We ran RPBE//rev-vdW-DF2 on the reaction cyclo[CCCH(O)CHCH]* → cyclo[CCCCH(O)CH]* + H* on Ru(10-15) and found that its activation energy (E_a) relative to the adsorbed reactant state is 0.82 eV.